Computed values

Formula	Space group	Method	Elastic tensor component C33 [GPa]	Elastic tensor component C44 [GPa]	Drude ħω_p (rms average over x, y and z) [eV]	in-plane Drude plasma frequency [eV]	Intraband plasma frequency ωp (E ∥ c) [eV]	(ρλ)_avg over directions [10⁻¹⁶ Ω m²]
ZrNbGe2Sb2	#99	PBEsol	247.1	91.83	3.043	3.535	1.670	27.52